Crystal & Case & Method & Remark & Stable charge across the gap of amorphous InGaZnO4 [e] \\
\hline
O vacancy with extra H and F, near the a-Al₂O₃/a-InGaZnO₄ interface & 2.0 Å into the amorphous Al2O3 from interface 1 & r²SCAN & one site in one model; shallow levels aren't counted & 2 \\
H-decorated O vacancy near the interface of amorphous SiO₂ on amorphous InGaZnO₄ (interface model 2) & 6.4 Å into the amorphous InGaZnO4 from interface 2 & r²SCAN & one site in one model; shallow levels aren't counted; the passivant doesn't stay bonded at the defect; includes a wider rearrangement of the stack & 3 \\
near-interface oxygen vacancy in a-HfO₂/a-InGaZnO₄ & 1.9 Å into the amorphous HfO2 from interface 1 & HSE & one site in one model; shallow levels aren't counted; includes a wider rearrangement of the stack; a lower structure may be missing & 2 \\